Calculations on the molybdenum silicide Mo3Si in #223 (structure type Cr3Si, shear plane (011), shear direction [100], other σij = 0) with DFT (r2SCAN) (remark: past the first instability in r2SCAN) yield a lowest phonon frequency (over a small supercell's wavevectors without the translations, negative if imaginary, at 28% shear strain) of -1.18 THz.
Calculations on intermetallic Al3Sc in #221 (L1₂, equal biaxial tensile strain within (100), zero stress normal to the plane) with DFT (r2SCAN) yield a lowest phonon frequency (over a small supercell's wavevectors without the translations, negative if imaginary, at 6% biaxial strain) of 3.03 THz and a lowest phonon frequency (over a small supercell's wavevectors without the translations, negative if imaginary, at 8% biaxial strain) of 2.18 THz.
Calculations on the indium arsenide InAs in #216 ([111] tensile test at a constant confining pressure of 4 GPa, other stresses relaxed, stress and strain measured from the hydrostatically compressed state) with DFT (r2SCAN) yield a lowest phonon frequency (over a small supercell's wavevectors without the translations, negative if imaginary, at 17.5% tensile strain) of 1.26 THz.
Calculations on the aluminum arsenide AlAs in #216 ([111] tensile test at a constant confining pressure of 4 GPa, other stresses relaxed, stress and strain measured from the hydrostatically compressed state) with DFT (r2SCAN) yield a lowest phonon frequency (over a small supercell's wavevectors without the translations, negative if imaginary, at 17.5% tensile strain) of 2.42 THz.
With DFT (r2SCAN), we obtain for intermetallic NbAl3 in #139 (D0₂₂ lattice strained normal to the (001) plane, in-plane lattice parameters held fixed) (remark: past the first instability in r2SCAN) a lowest phonon frequency (over a small supercell's wavevectors without the translations, negative if imaginary, at 18% tensile strain) of -1.50 THz and a lowest phonon frequency (over a small supercell's wavevectors without the translations, negative if imaginary, at 21% tensile strain) of -2.71 THz.
With DFT (r2SCAN), we obtain for the molybdenum phosphide MoP in #187 (structure type WC, shear plane (10-10), shear direction [-12-10], other σij = 0) a lowest phonon frequency (over a small supercell's wavevectors without the translations, negative if imaginary, at 21% shear strain) of 1.35 THz.
With DFT (r2SCAN), we obtain for Si3N4 in P31c (α-Si3N4-type structure, in tension along [10-10], other stresses relaxed) a lowest phonon frequency (of the zone-centre optical modes, negative if imaginary, at 17.5% tensile strain) of 5.55 THz.
With DFT (r2SCAN), we obtain for the aluminum phosphide AlP in #216 (tensile loading in the [111] direction, uniaxial stress state) a lowest phonon frequency (over a small supercell's wavevectors without the translations, negative if imaginary, at 15% tensile strain) of 3.83 THz.
With DFT (r2SCAN), we obtain for BAs in #216 (tensile loading in the [210] direction, uniaxial stress state) a lowest phonon frequency (over a small supercell's wavevectors without the translations, negative if imaginary, at 20% tensile strain) of 3.98 THz.
With DFT (r2SCAN), we obtain for the magnesium aluminum oxide MgAl2O4 in #227 (spinel structure, tensile strain along [110], other stress components free to relax) (remark: past the first instability in r2SCAN) a lowest phonon frequency (over a small supercell's wavevectors without the translations, negative if imaginary, at 17.5% tensile strain) of -3.99 THz and a lowest phonon frequency (over a small supercell's wavevectors without the translations, negative if imaginary, at 27.5% tensile strain) of -8.68 THz.
Calculations on the cobalt silicide CoSi in #198 (B20 structure, uniaxial tension along [110]) with DFT (r2SCAN) yield a lowest phonon frequency (of the zone-centre optical modes, negative if imaginary, at 12.5% tensile strain) of 3.36 THz.
Calculations on SiC in #216 (uniaxial strain ⊥ (100), zero transverse strain) with DFT (r2SCAN) yield a lowest phonon frequency (over a small supercell's wavevectors without the translations, negative if imaginary, at 21% tensile strain) of 7.43 THz and a lowest phonon frequency (over a small supercell's wavevectors without the translations, negative if imaginary, at 30% tensile strain) of 5.34 THz.